Calculated properties

Formula, Symmetry, System, lab value, Theory, Remark, Result
InGa₃As₄(010), Cm, 8.2 Å thin film, "In0.25Ga0.75As (alloy, F-43m): band gap = 1.18 eV (film, strained on GaAs, optical measurement)", PBE, -, calculated band gap 1.49 eV
Ta₂NbN₃, Cm, -, -, WC, -, DOS near E_F (about ±0.4 eV) 0.083 states/eV per atom
delta-Ni₂Si(010), -, 3.7 Å thin film, Ni2Si (Pnma): work function = 4.94 eV, PBEsol, -, workfunction 4.91 eV
NiAs-type SnCu, P6₃/mmc, "neutral oxygen interstitial, 32-atom supercell, Cu-rich conditions", -, MACE-MPA-0 (machine-learned potential), -, defect formation energy -0.92 eV
SiSe2, I-42d, "(110) surface, 6.3 Å film", bulk SiSe2 (phase not stated): band gap = 2.4 eV, HSE06@PBE, -, calculated band gap 2.76 eV
ScInN₂, R-3m, "neutral missing indium atom, biaxial ε_∥ = +2% in (0001) ({111} in cubic indices), 28 atoms/cell", -, PBE, -, average displacement of first-nearest-neighbor atoms away from the defect site 0.148 angstrom; maximum host-atom displacement Δr_max 0.150 angstrom
InAl₂P₃(11-20), P3m1, 6.0 Å thin film, -, HSEsol, -, calculated lowest direct bandgap 1.307 eV
TiBr₂Cl₂, P2, -, -, HSE06, doubtful: it includes the strain energy of another functional's geometry, "E_mix (ref. TiCl₄ and TiBr₄, both P2/c) 1.788 meV per atom"
Zr₃Ti₅N₄, Amm2, -, -, PBEsol, -, DOS near E_F (about ±0.4 eV) 0.535 states/eV per atom
YLuN2, P4/mmm, -, -, PBEsol, doubtful: it includes the strain energy of another functional's geometry, "E_mix (ref. YN and LuN, both Fm-3m) 15.73 meV per atom"
AgCuAl, P3m1, -, -, PBEsol, -, unit-cell edge length a 2.812 angstrom; c lattice constant 6.394 angstrom
Pd₂GeSi(010), Pmc2₁, 12.5 Å thin film, -, PBE, -, E_surf 1.43 J/m²
CaSb₂(100), Cmcm, 11.4 Å thin film, -, LDA, -, DOS near E_F (about ±0.2 eV) 0.472 states/eV per atom
Fe, -, "slab cut parallel to the (110) plane, t ≈ 10 Å, outermost Fe atoms replaced with Co", -, PBE, -, ⟨d_NN⟩ 2.421 angstrom; z_max − z_min of the atomic positions 8.023 angstrom; substituent–host nearest-neighbor distance in the film 2.414 angstrom
HfZrSi₂O₈, I-4m2, "bismuth on the silicon site (site 2 of 2), 1 of 6 replaced", -, HSE06@PBE, -, calculated largest energy gap near the Fermi level 3.176 eV; calculated energy gap between occupied and unoccupied states 1.653 eV; total spin moment m_s of the cell 1 μ_B; largest local spin magnetic moment μ_spin 0.187 μ_B
zinc blende CdO(110), -, 5.4 Å thin film, -, PBE+D3, -, E_vac − E_VBM 5.49 eV